Simulation summary

| formula | space group | system | functional | remark | result | measured |
|---|---|---|---|---|---|---|
| AlSiCN | P3m1 | - | a fit to the RPA's screening (on r²SCAN's bands) | - | range-separation parameter 1.40 Å⁻¹ | - |
| ZnInAsTe | R3m | temperature: 600, carriers: holes, doping: 19 | AMSET, without screening, in r²SCAN with spin-orbit coupling | - | AMSET-calculated hole mobility μ_h at 600 K 56 cm² V⁻¹ s⁻¹; thermoelectric power from AMSET for 10¹⁹ holes/cm³ at 600 K 360 μV/K; AMSET power factor S²σ at optimal hole doping at 600 K 20.4 μW/(cm K²) | - |
| strontium ferrate(VI) | I41/a, tetragonal | - | r²SCAN | - | bulk elastic modulus 77 GPa | - |
| NaBiTe2 | Fd-3m, cubic | - | r²SCAN+rVV10 | - | lowest optic-mode frequency ω_opt,min 33 cm^-1; frequency of the highest optical mode at the Γ point (LO–TO splitting included) 164 cm^-1 | - |
| ScGeTe4 | Cmc21 | - | r²SCAN+rVV10 | - | magnetization M 0.00 μB per atom | - |
| sodium potassium niobate | Pm, monoclinic | - | r²SCAN | - | volumetric mass density 4.49 g/cc; signed distance to the hull of all other phases (positive above) 13 meV per atom; cohesion energy 5.92 eV/atom | K0.5Na0.5NbO3 (alloy, monoclinic perovskite): density 4.54 g/cm³ (ceramic, X-ray density, X-ray diffraction) |
| Ca10Al6Ge9 | R-3m, rhombohedral | - | r²SCAN | - | volumetric mass density 3.46 g/cc; signed distance to the hull of all other phases (positive above) -2 meV per atom; cohesion energy 3.73 eV/atom | - |
| (010) Y2Mo3Ge4 surface | Pnma, orthorhombic | - | r²SCAN | - | surface energy 1.43 J/m2 | - |
| BaMn3O6 | C2/m, monoclinic | - | r²SCAN | the magnetic order is undecided | magnetization M 0.39 μB per atom | - |
| CaCu5Ga7 | Imm2, orthorhombic | - | r²SCAN | - | theoretical energy gap 0.00 eV | - |
| (011) Ta5W11 surface | Pm, monoclinic | - | r²SCAN | - | surface energy 3.29 J/m2 | - |
| Mg2GaSbO6 | R3, rhombohedral | - | r²SCAN | - | elastic shear modulus 97 GPa; Young modulus 247 GPa | - |